Simulation summary

Formula	Space group	Method	Result
TiSnO4	#8	r2SCAN	hole mass (along b) 1.6 m_e; hole mass (at 17° from c) 1.6 m_e; hole mass (at 17° from the normal to the bc plane) 2.1 m_e
V2MoPd9	#123	r2SCAN	volume 14.8 Å³ per atom
SiO2	#58	r2SCAN	hole mass (along c) 2.8 m_e; hole mass (along b) 2.9 m_e; hole mass (along a) 15 m_e
Mg2ScCl6	#2	HSE06	computed least direct gap 1.65 eV
Ba3In2O6	#139	r2SCAN	hole mass (in the ab plane) 0.67 m_e
IrPTe	Pca21	r2SCAN	distance to the next valence band 0.00 eV
MgZnS2	#160	r2SCAN	energy of formation -1.29 eV per atom
K2CoPd2O6	#12	r²SCAN+U	mean spins with what they induce (Co) 3 μB
CaYPt	#189	r2SCAN	resistivity times mean free path along worst axis 30.6 ×10⁻¹⁶ Ω m²; spin polarisation of current 5 %
MnInCr4S8	#216	r2SCAN	reflectance (450 nm) 32 %; reflectance (550 nm) 28 %; reflectance (633 nm) 26 %; reflectance (650 nm) 26 %
SrCuGa3	I4mm	r2SCAN	interband ε2 (0.5 eV) 26; interband ε2 (0.75 eV) 22; interband ε2 (1 eV) 23; interband ε2 (1.25 eV) 22; interband ε2 (1.5 eV) 26; interband ε2 (2 eV) 15
Ba2VSe3F2	#62	r2SCAN	energy of formation -2.50 eV per atom